DFT results

Task: estimate the harmonic transition-state theory on rev-vdW-DF2 result for the reaction cyclo[CH(SiH)CHCHCHCH]* → (Cp)* + SiH* on Ni/Si-terminated NiSi(010) (axes b < a < c) (remark: this method missed its lab check on barriers).
Answer: log10 of the forward rate constant in s⁻¹ at 200 °C 6.8, log10 of the forward rate constant in s⁻¹ at 300 °C 8.0, log10 of the forward rate constant in s⁻¹ at 400 °C 8.9 and log₁₀(k_−1/s⁻¹), reverse step, per site with θ = 1 for each reacting adsorbate, T = 300 °C 5.7